Calculated properties

| Formula | Space group | System | Method | Remark | Result |
|---|---|---|---|---|---|
| Au2AlAsS4 | P1 | - | DFT-r2SCAN | doubtful: it relaxed to a cell whose proportions differ from the given one's by over 8% | Hill-averaged shear modulus GH 9.50 GPa; aggregate Young's modulus Y (VRH) 24.66 GPa; highest zone-center phonon frequency of the computed cell 488.7 cm-1; Poisson's ratio (Voigt–Reuss–Hill average) 0.299; vL (polycrystal) 2.526 km/s; transverse sound velocity vt of the polycrystalline aggregate 1.353 km/s |
| ordered BeSn0.5Si0.5As2 | I-4 | +1.6% biaxial strain in the (110) plane | HISS | - | cell volume per atom 21 A^3/atom |